At the DFT (r2SCAN) level, monoclinic Eu2Nb2O7 (C2/m) shows an electron effective mass m_n* (density of states) of 2.6 m_e, an effective density of states for electrons at T = 300 K of 1.1e+20 cm^-3, a separation between the lowest conduction band and the next one of the same spin of 0.22 eV, an absolute energy difference between the majority- and minority-spin conduction band edges of 0.26 eV, an effective mass (holes) of 26 m_e and a hole density-of-states effective mass of 13 m_e.

At the r2SCAN+U level, monoclinic F3K2MnO4S (P2_1/c) shows an electron effective mass m_n* (density of states) of 8.2 m_e, an effective density of states for electrons at T = 300 K of 5.9e+20 cm^-3, a separation between the lowest conduction band and the next one of the same spin of 0.00 eV, an absolute energy difference between the majority- and minority-spin conduction band edges of 0.08 eV, an effective mass (holes) of 7.0 m_e and a hole density-of-states effective mass of 5.3 m_e.